Computed values

According to r2SCAN meta-GGA, RbLuO2 (R-3m, rhombohedral) has a G-modulus of 58 GPa and a tensile modulus of 144 GPa.
At the r2SCAN+rVV10 level, SrGeO3 (P21/c) shows a G-modulus of 35 GPa and a tensile modulus of 90 GPa.
According to r2SCAN meta-GGA, LiZn2Ga (Pmmn, orthorhombic) has a G-modulus of 36 GPa and a tensile modulus of 89 GPa.
At the r2SCAN meta-GGA level, Ca2BiO2(AsO4) (Cmc21) shows a G-modulus of 32 GPa and a tensile modulus of 84 GPa.